Calculations on AlGaHfMgO$_6$ in R3 with r²SCAN yield an energy of mixing from MgGa2HfO6 and MgAl2HfO6 in the R3 structure of 4.924 meV/atom.